crystal & symmetry & system & theory & remark & result \\
\hline
low-density a-InGaZnO$_{4}$ model with ρ = 5.53 g·cm⁻³ & - & Ga atom (neighbours O at 1.83, 1.84, 1.85 and 1.88 Å; nearest metal Ga at 3.06 Å; 2.33 Å from the defect) at interstitial H (charge +1; as a hydroxyl; nearest metals Ga at 2.3 Å, In at 2.8 Å, In at 2.9 Å, In at 3.2 Å and In at 3.3 Å) & HSE06 ΔSCF on r²SCAN geometries & not checked against measurements; a learned potential made the glass; without the cell's charged background, about 0.2 eV higher per unit of positive charge & XPS chemical shift ΔE$_{b}$ of the Ga 2p level relative to its mean in the defect-free film 0.24 eV \\
GaAs & - & phosphorus atom occupying a gallium lattice site (PGa), charge 0, atom: Ga with 4 As at 2.42 to 2.48 Å, 3.9 Å from the defect & HSE06 ΔSCF on r²SCAN geometries & such values missed their lab check, which had only other elements; metastable, as the same atoms form a lower defect; one k-point can split like atoms by about 0.3 eV & E$_{B}$(Ga 2p) − E$_{B}$(Ga 2p, perfect crystal) -0.25 eV \\
Ga$_{2}$O$_{3}$ in the amorphous phase & - & Ga atom (with a share of the trapped electrons; neighbours O at 1.89, 1.91 and 1.93 Å; nearest metal Ga at 2.37 Å; 3.17 Å from the defect) at interstitial H (charge -1; as a hydroxyl; nearest metals Ga at 2.4 Å, Ga at 2.7 Å, Ga at 2.8 Å, Ga at 2.9 Å and Ga at 3.1 Å) & LAK ΔSCF on r²SCAN geometries & not checked against measurements; a learned potential made the glass; metals trap two of the electrons, and in HSE06 such forms are almost never as stable as charge +1; without the cell's charged background, about 0.2 eV higher per unit of positive charge & XPS chemical shift ΔE$_{b}$ of the Ga 2p level relative to its mean in the defect-free film -0.64 eV \\
amorphous In-Ga-Zn oxide (In:Ga:Zn = 1:4:1) & - & Ga atom (neighbours O at 1.84, 1.85 and 1.87 Å; H at 1.55 Å; nearest metal Zn at 2.94 Å; 1.55 Å from the defect) at interstitial H (charge -1; as H on metal; nearest metals Ga at 1.5 Å, Zn at 1.7 Å, Ga at 2.9 Å, Ga at 3.3 Å and Ga at 3.4 Å) & HSE06 ΔSCF on r²SCAN geometries & not checked against measurements; a learned potential made the glass; usually not the lowest form at this charge; without the cell's charged background, about 0.2 eV higher per unit of positive charge & XPS chemical shift ΔE$_{b}$ of the Ga 2p level relative to its mean in the defect-free film -0.22 eV \\
amorphous oxide with a metal composition of In:Ga:Zn = 2:1:2 & - & Ga atom (with a share of the trapped electrons; neighbours O at 1.86, 1.90 and 1.92 Å; nearest metal In at 2.59 Å; 2.45 Å from the defect) at interstitial H (charge -1; as a hydroxyl; nearest metals Zn at 2.3 Å, Ga at 2.5 Å, Ga at 2.5 Å, Zn at 2.6 Å and Zn at 2.8 Å) & HSE06 ΔSCF on r²SCAN geometries & not checked against measurements; a learned potential made the glass; metals trap two of the electrons, and in HSE06 such forms are almost never as stable as charge +1; without the cell's charged background, about 0.2 eV higher per unit of positive charge & XPS chemical shift ΔE$_{b}$ of the Ga 2p level relative to its mean in the defect-free film -0.25 eV \\
amorphous oxide with a metal composition of In:Ga:Zn = 4:1:1 & - & Ga atom (neighbours O at 1.85, 1.89, 1.90, 1.91 and 2.13 Å; nearest metal Ga at 2.88 Å), quenched structure 4, no defects & LAK ΔSCF on r²SCAN geometries & not checked against measurements; a learned potential made the glass & XPS chemical shift ΔE$_{b}$ of the Ga 2p level relative to its mean in the defect-free film -0.03 eV \\
amorphous Ga-Zn mixed oxide with a molar Ga-to-Zn ratio of 2:1 & - & Ga atom (neighbours O at 1.82, 1.87, 1.92 and 1.96 Å; nearest metal Ga at 3.03 Å; 2.44 Å from the defect) at an O vacancy (charge +2; the missing O was bonded to 3 Ga; nearest metals Ga at 2.0 Å, Ga at 2.2 Å, Ga at 2.4 Å, Zn at 3.1 Å and Ga at 3.1 Å) & LAK ΔSCF on r²SCAN geometries & not checked against measurements; a learned potential made the glass; without the cell's charged background, about 0.2 eV higher per unit of positive charge & XPS chemical shift ΔE$_{b}$ of the Ga 2p level relative to its mean in the defect-free film 1.09 eV \\
amorphous In-Ga-Zn oxide (In:Ga:Zn = 1:1:2) & - & nearest metal to an H on metal at an O vacancy holding one H (charge -1; with two electrons trapped on metals) & r²SCAN ΔSCF & not checked against measurements; a learned potential made the glass; without the cell's charged background, about 0.2 eV higher per unit of positive charge; most sites may ionize in a larger cell; some sites include a lasting rearrangement of the glass; most sites are probably less stable than at charge +1 & site-averaged Ga 2p CLS (5 Ga sites, site BE minus mean Ga BE in the defect-free film) -0.09 eV; lowest shift in Ga 2p core-electron binding energy (ΔCEBE) among 5 gallium sites, measured from the gallium mean in the defect-free film -0.27 eV; highest gallium 2p binding-energy shift among the 5 sites occupied by gallium, with that element's mean in the defect-free film taken as zero 0.35 eV \\
wurtzite GaN & P63mc & interstitial F, charge +1, atom: Ga with 4 N at 1.88 to 2.44 Å and 1 F at 1.92 Å, 1.9 Å from the defect & PBEsol ΔSCF on r²SCAN geometries & such values missed their lab check, which had only other elements & E$_{B}$(Ga 2p) − E$_{B}$(Ga 2p, perfect crystal) 0.88 eV \\
amorphous oxide with a metal composition of In:Ga:Zn = 3:1:2 & - & Ga atom (neighbours O at 1.87, 1.88, 1.91 and 2.08 Å; H at 1.77 Å; nearest metal In at 3.11 Å; 1.77 Å from the defect) at interstitial H (charge -1; as H on metal; nearest metals Ga at 1.8 Å, In at 1.8 Å, Zn at 2.9 Å, In at 3.0 Å and In at 3.3 Å) & LAK ΔSCF on r²SCAN geometries & not checked against measurements; a learned potential made the glass; usually not the lowest form at this charge; without the cell's charged background, about 0.2 eV higher per unit of positive charge & XPS chemical shift ΔE$_{b}$ of the Ga 2p level relative to its mean in the defect-free film 0.20 eV \\
amorphous oxide with a metal composition of In:Ga:Zn = 10:1:1 & - & random atom, defect-free & r²SCAN ΔSCF & not checked against measurements; a learned potential made the glass & Ga 2p XPS binding-energy shift from the element's mean in the defect-free film (8-site average) 0.10 eV; Ga 2p core-level shift (CLS) from the mean Ga 2p BE of the defect-free film, minimum across 8 sites -0.08 eV; Ga 2p core-level shift (CLS) from the mean Ga 2p BE of the defect-free film, maximum across 8 sites 0.45 eV; 1σ of the Ga 2p CLS (N = 8 sites) 0.19 eV; Ga 2p BE shift vs. the defect-free film's Ga mean (average of the 4 sites with 4 O as bonded neighbors) 0.19 eV; Ga 2p BE shift vs. the defect-free film's Ga mean (average of the 4 sites with 5 O as bonded neighbors) 0.01 eV \\
amorphous In-Ga mixed oxide with a molar In-to-Ga ratio of 1:2 & - & Ga atom (neighbours O at 1.81, 1.85, 1.89 and 1.92 Å; nearest metal Ga at 3.08 Å; 2.67 Å from the defect) at interstitial H (charge +1; as a hydroxyl; nearest metals Ga at 2.5 Å, Ga at 2.6 Å, In at 2.7 Å, Ga at 2.7 Å and In at 2.9 Å) & r²SCAN ΔSCF & not checked against measurements; a learned potential made the glass; includes a lasting rearrangement of the glass; without the cell's charged background, about 0.2 eV higher per unit of positive charge & XPS chemical shift ΔE$_{b}$ of the Ga 2p level relative to its mean in the defect-free film 0.38 eV \\
amorphous oxide with a metal composition of In:Ga:Zn = 4:2:3 & - & nearest metal to an H on metal at an O vacancy holding one H (charge +1) & r²SCAN ΔSCF & not checked against measurements; a learned potential made the glass; without the cell's charged background, about 0.2 eV higher per unit of positive charge; some sites include a lasting rearrangement of the glass & site-averaged Ga 2p CLS (7 Ga sites, site BE minus mean Ga BE in the defect-free film) 0.30 eV; lowest shift in Ga 2p core-electron binding energy (ΔCEBE) among 7 gallium sites, measured from the gallium mean in the defect-free film 0.17 eV; highest gallium 2p binding-energy shift among the 7 sites occupied by gallium, with that element's mean in the defect-free film taken as zero 0.54 eV; site-averaged Zn 2p CLS (4 Zn sites, site BE minus mean Zn BE in the defect-free film) 0.39 eV; lowest shift in Zn 2p core-electron binding energy (ΔCEBE) among 4 zinc sites, measured from the zinc mean in the defect-free film 0.29 eV; highest zinc 2p binding-energy shift among the 4 sites occupied by zinc, with that element's mean in the defect-free film taken as zero 0.48 eV \\
amorphous In-Ga oxide (In:Ga = 1:5) & - & Ga atom (with a share of the trapped electrons; neighbours O at 1.92, 1.95 and 2.20 Å; nearest metal Ga at 2.81 Å; 1.52 Å from the defect) at an O vacancy holding one H (charge -1; as H on metal; the missing O was bonded to 1 In and 3 Ga; nearest metals Ga at 1.5 Å, Ga at 2.1 Å, Ga at 2.1 Å, In at 2.3 Å and In at 3.5 Å) & LAK ΔSCF on r²SCAN geometries & not checked against measurements; a learned potential made the glass; metals trap two of the electrons, and in HSE06 such forms are almost never as stable as charge +1; without the cell's charged background, about 0.2 eV higher per unit of positive charge & XPS chemical shift ΔE$_{b}$ of the Ga 2p level relative to its mean in the defect-free film -0.41 eV \\
SiO$_{2}$ on polar-face GaN & - & Ga atom (bonded to 3 N at 1.97 to 2.12 Å and 1 Ga at 2.63 Å; 1.8 Å from the defect's centre; 6.2 Å into the GaN from the interface at the Ga face (0001) of GaN) at an N vacancy (charge -1; 5.9 Å into the GaN from the interface at the N face (000-1) of GaN) in a stack & r²SCAN ΔSCF on HSE06 geometries & atoms' shifts narrowly missed their lab check; one small model of the interface & change in the same atom's Ga 2p binding energy on introducing the defect -0.76 eV \\
amorphous Ga-Zn mixed oxide with a molar Ga-to-Zn ratio of 5:1 & - & Ga atom (with a share of the trapped electrons; neighbours O at 1.88, 1.90 and 1.91 Å; nearest metal Ga at 2.44 Å; 1.65 Å from the defect) at an O vacancy (charge 0; the missing O was bonded to 3 Ga; nearest metals Ga at 1.5 Å, Ga at 1.6 Å, Ga at 2.2 Å, Ga at 3.4 Å and Ga at 3.7 Å) & r²SCAN ΔSCF & not checked against measurements; a learned potential made the glass & XPS chemical shift ΔE$_{b}$ of the Ga 2p level relative to its mean in the defect-free film -0.27 eV \\
ZnO & - & sodium-gallium pair (NaZn–GaZn), charge 0, atom: Ga with 4 O at 1.83 to 1.88 Å, part of the defect & r²SCAN ΔSCF & such values missed their lab check, which had only other elements & Ga 2p core-level shift with respect to Ga_Zn in the +1 charge state -0.51 eV; initial-state term of ΔE$_{B}$(Ga 2p) (reference: Ga on the Zn site, defect charge +1) -0.53 eV; final-state screening term in ΔE$_{B}$(Ga 2p) relative to Ga_Zn(q = +1) 0.02 eV \\
amorphous In-Ga-Zn oxide (In:Ga:Zn = 3:1:1) & - & metal with a share of the trapped electrons at an O vacancy holding one H (charge -1; with two electrons trapped on metals) & LAK ΔSCF on r²SCAN geometries & not checked against measurements; a learned potential made the glass; without the cell's charged background, about 0.2 eV higher per unit of positive charge; most sites may ionize in a larger cell; some sites include a lasting rearrangement of the glass; most sites are probably less stable than at charge +1 & site-averaged Ga 2p CLS (5 Ga sites, site BE minus mean Ga BE in the defect-free film) -0.46 eV; lowest shift in Ga 2p core-electron binding energy (ΔCEBE) among 5 gallium sites, measured from the gallium mean in the defect-free film -0.92 eV; highest gallium 2p binding-energy shift among the 5 sites occupied by gallium, with that element's mean in the defect-free film taken as zero -0.02 eV; site-averaged In 3d CLS (10 In sites, site BE minus mean In BE in the defect-free film) -0.49 eV; lowest shift in In 3d core-electron binding energy (ΔCEBE) among 10 indium sites, measured from the indium mean in the defect-free film -0.98 eV; highest indium 3d binding-energy shift among the 10 sites occupied by indium, with that element's mean in the defect-free film taken as zero -0.12 eV \\
alpha-Al2O3 & R-3c & Ga on Al's site next to interstitial H, charge -1, atom: Ga with 1 H at 1.58 Å and 6 O at 1.95 to 2.22 Å, part of the defect & PBEsol ΔSCF on r²SCAN geometries & such values missed their lab check, which had only other elements & Ga 2p core-level shift with respect to Ga_Al in the 0 charge state -0.89 eV \\
amorphous In-Ga-Zn oxide (In:Ga:Zn = 1:2:1) & - & Ga atom (with a share of the trapped electrons; neighbours O at 1.88, 1.90 and 1.94 Å; nearest metal Ga at 2.52 Å; 1.66 Å from the defect) at an O vacancy (charge 0; the missing O was bonded to 3 Ga; nearest metals Ga at 1.5 Å, Ga at 1.7 Å, Ga at 2.6 Å, Ga at 3.4 Å and Zn at 3.4 Å) & LAK ΔSCF on r²SCAN geometries & not checked against measurements; a learned potential made the glass & XPS chemical shift ΔE$_{b}$ of the Ga 2p level relative to its mean in the defect-free film -0.23 eV \\